Calculated properties

According to r2SCAN+rVV10, SrMgSn2Cl8 (space group P2/m) has a theoretical least direct gap with spin-orbit coupling of 3.16 eV.